{"formula": "Ta3W3Mo", "sg": "R3m", "case": "(11-20) surface, 6.8 Å film", "xc": "HSE06", "electron work function [eV]": 4.9}
{"formula": "orthorhombic Y7Pd2S2(010) surface", "sg": "#44", "case": "14.9 Å thick layer", "xc": "HISS", "electron work function [eV]": 3.7}